DFT results

monoclinic HfO2 (space group P2_1/c), interstitial Cu neighboring Sn substituting for Hf, charge +2, spin 1/2, about C1 symmetry, nucleus: Hf with 7 O at 2.04 to 2.23 Å and 1 Cu at 2.56 Å, 2.56 Å from the atom with the most spin by hybrid DFT (HSE06) -> integrated spin magnetization in the atom's Voronoi volume -0.005 electrons, integrated d spin density inside the atomic PAW sphere -0.004 electrons